{"compound": "Zn(C2H5)(acac) adsorbed on Ru(0001)", "system": "acac: acetylacetonate", "method": "rev-vdW-DF2", "nearest surface Ru distance from adsorbate Zn [angstrom]": 2.61, "nearest surface Ru distance from adsorbate H [angstrom]": 1.91, "nearest surface Ru distance from adsorbate O [angstrom]": 2.14, "nearest surface Ru distance from adsorbate C [angstrom]": 2.20, "Zn-C bond length of the adsorbed species [angstrom]": 1.98, "longest carbon-carbon bond length in the adsorbate [angstrom]": 1.52}